Calculated properties

rhombohedral perovskite LaGaO3, substitutional Zr impurity at the La site by hybrid DFT (HSE06) (remark: further charges may be stable) → (0/1+) CTL above the VBM 4.77 eV, (0/1+) CTL below the CBM 0.70 eV
orthorhombic Ca2ZnO3 [#36], substitutional La impurity at the Ca site by DD-RSH-CAM → (0/1+) CTL above the VBM 5.73 eV, (0/1+) CTL below the CBM 0.07 eV
pirquitasite (Ag2ZnSnS4) [#82], Zn-on-Sn antisite defect by hybrid DFT (HSE06) → (2-/1-) CTL above the VBM 0.74 eV, (2-/1-) CTL below the CBM 0.90 eV
HfZrO4 [Pc], La on Hf's site next to Si on Hf's site, an ordered alloy by hybrid DFT (HSE06) (remark: the host may rearrange around La_Hf–Si_Hf(+1); the host may rearrange around La_Hf–Si_Hf(+2)) → (1+/2+) CTL above the VBM 0.44 eV, (1+/2+) CTL below the CBM 5.14 eV
CaGe(BO3)2 [R-3], La on Ca's site by hybrid DFT (HSE06) → (1-/1+) CTL above the VBM 5.21 eV, (1-/1+) CTL below the CBM 1.49 eV
tetragonal MgZrN2 [#141], substitutional S impurity at the N site by hybrid DFT (HSE06) → (0/1+) CTL above the VBM 1.60 eV, (0/1+) CTL below the CBM 0.00 eV
orthorhombic MgCoBO4 [#62], substitutional Pr impurity at the Mg site by r2SCAN with HSE06 band edges (remark: 4f levels left out) → (0/1+) CTL above the VBM 3.27 eV, (0/1+) CTL below the CBM 1.14 eV
stannite-type Cu2HgSnS4, substitutional Gd impurity at the Hg site by r2SCAN with HSE06 band edges (remark: 4f levels left out) → (0/1+) CTL above the VBM 0.69 eV, (0/1+) CTL below the CBM 0.00 eV
diamond (C), monovacancy by DFT (r2SCAN) → (1+/2+) CTL above the VBM -0.13 eV, (0/1+) CTL above the VBM 0.38 eV, (1-/0) CTL above the VBM 1.79 eV, (2-/1-) CTL above the VBM 4.21 eV
rock-salt BaSe [#225], substitutional K impurity at the Ba site by DD-RSH-CAM (remark: further charges may be stable) → (1-/1+) CTL above the VBM 0.44 eV, (1-/1+) CTL below the CBM 2.99 eV
tetragonal MgGa2GeN4 [#121], Mg-on-Ga antisite defect by r2SCAN with HSE06 band edges (remark: further charges may be stable) → (1-/0) CTL above the VBM 0.60 eV, (1-/0) CTL below the CBM 2.82 eV
trigonal Sr2MgH6 [#164], H self-interstitial by r2SCAN with HSE06 band edges → (1-/1+) CTL above the VBM 2.46 eV, (1-/1+) CTL below the CBM 1.27 eV
orthorhombic La2Zn2O5 [#62], O self-interstitial by r2SCAN with HSE06 band edges (remark: further charges may be stable) → (1-/0) CTL above the VBM 0.19 eV, (1-/0) CTL below the CBM 3.20 eV, (2-/1-) CTL above the VBM 0.21 eV, (2-/1-) CTL below the CBM 3.18 eV
trigonal YSc2N3 [#164], substitutional Zr impurity at the Sc site by hybrid DFT (HSE06) → (0/1+) CTL above the VBM 0.91 eV, (0/1+) CTL below the CBM 0.00 eV
tetragonal La2Pd2O5 [#84], Pd self-interstitial by r2SCAN with HSE06 band edges (remark: further charges may be stable) → (1+/2+) CTL above the VBM 1.17 eV, (1+/2+) CTL below the CBM 1.71 eV, (0/1+) CTL above the VBM 1.75 eV, (0/1+) CTL below the CBM 1.12 eV
rh-In2O3, substitutional N impurity at the O site by r2SCAN with HSE06 band edges → (2+/3+) CTL above the VBM 1.11 eV, (2+/3+) CTL below the CBM 1.62 eV, (1-/0) CTL above the VBM 2.25 eV, (1-/0) CTL below the CBM 0.49 eV
baddeleyite-type HfO2, pair made of a substitutional C impurity at the O site and a substitutional S impurity at the O site by PBE0 (remark: C_O–S_O(+4) may not be converged; a level of C_O–S_O may be missing) → (2+/4+) CTL above the VBM 2.87 eV
hexagonal YInO3 [#185], substitutional N impurity at the O site, Wyckoff site 4b, x = 1/3, y = 2/3, z = 0.24 by hybrid DFT (HSE06) → (2+/3+) CTL above the VBM 0.90 eV, (2+/3+) CTL below the CBM 2.68 eV, (1-/0) CTL above the VBM 1.93 eV, (1-/0) CTL below the CBM 1.66 eV
monoclinic Ag2SiTe3 [#9], Te vacancy, crystallographic site 4a located at 0.39, 0.42, 0.11 by hybrid DFT (HSE06) → (1-/0) CTL above the VBM 1.01 eV, (1-/0) CTL below the CBM 0.10 eV
monoclinic BaZn2(AsO4)2 [#14], substitutional Mo impurity at the As site, Wyckoff position 4e at (0.45, 0.7, 0.07) by r2SCAN with HSE06 band edges → (0/1+) CTL above the VBM 4.27 eV, (0/1+) CTL below the CBM 0.92 eV
monoclinic Ag2Al2SeS3 [#5], H interstitial by hybrid DFT (HSE06) → (1-/1+) CTL above the VBM 1.86 eV, (1-/1+) CTL below the CBM 1.05 eV
rhombohedral BaSb2B2O7 [#155], Sb-on-Ba antisite defect by hybrid DFT (HSE06) (remark: further charges may be stable) → (0/1+) CTL above the VBM 2.85 eV, (0/1+) CTL below the CBM 0.73 eV
orthorhombic Mg2VN3 [#36], substitutional Ni impurity at the Mg site by hybrid DFT (HSE06) → (0/1+) CTL above the VBM 0.74 eV, (0/1+) CTL below the CBM 2.32 eV, (1-/0) CTL above the VBM 2.85 eV, (1-/0) CTL below the CBM 0.20 eV
zircon-type HfSiO4, pair made of a substitutional F impurity at the O site and a substitutional Ti impurity at the Hf site by PBE0 (remark: some electrons of F_O–Ti_Hf(-4) may be the host's own) → (4-/3-) CTL above the VBM 7.55 eV
orthorhombic Cs5Nb2S4Cl9 [#71], substitutional Se impurity at the Cl site, at fractional coordinates (0, 0.25, 0.13), position 8l by hybrid DFT (HSE06) (remark: further charges may be stable) → (1-/0) CTL above the VBM 1.11 eV, (1-/0) CTL below the CBM 1.57 eV
LuAG (Lu3Al5O12), Al self-interstitial by hybrid DFT (HSE06) (remark: further charges may be stable) → (2+/3+) CTL above the VBM 5.04 eV, (2+/3+) CTL below the CBM 1.60 eV, (1+/2+) CTL above the VBM 5.22 eV, (1+/2+) CTL below the CBM 1.42 eV
orthorhombic LaV2O6(IO3) [#57], O vacancy, crystallographic site 4d, (x, y, z) = (0.48, 1.0, 0.25) by r2SCAN with HSE06 band edges → (1+/2+) CTL above the VBM 1.71 eV, (1+/2+) CTL below the CBM 2.24 eV, (0/1+) CTL above the VBM 1.98 eV, (0/1+) CTL below the CBM 1.98 eV, (1-/0) CTL above the VBM 3.23 eV, (1-/0) CTL below the CBM 0.72 eV
monoclinic MgSiAsP [#9], substitutional C impurity at the As site by hybrid DFT (HSE06) (remark: further charges may be stable) → (1-/0) CTL above the VBM 0.16 eV, (1-/0) CTL below the CBM 1.71 eV
rock-salt CdS [#225], Cd self-interstitial by hybrid DFT (HSE06) (remark: further charges may be stable) → (1+/2+) CTL above the VBM 1.22 eV, (1+/2+) CTL below the CBM 0.01 eV, (0/1+) CTL above the VBM 1.24 eV, (0/1+) CTL below the CBM 0.00 eV
AlN, pair made of a substitutional S impurity at the N site and a substitutional Y impurity at the Al site by hybrid DFT (HSE06) (remark: at or just beyond a band edge in HSE06) → (1-/0) CTL above the VBM 5.61 eV, (1-/0) CTL below the CBM -0.01 eV
GaN, pair made of a substitutional Fe impurity at the Ga site and a F interstitial by DFT (r2SCAN) (remark: Fe_Ga–F_i can rearrange into a lower defect) → (1-/0) CTL above the VBM 0.98 eV
tetragonal Sc2WO6 [#136], substitutional Zr impurity at the Sc site by hybrid DFT (HSE06) (remark: further charges may be stable) → (0/1+) CTL above the VBM 3.28 eV, (0/1+) CTL below the CBM 0.65 eV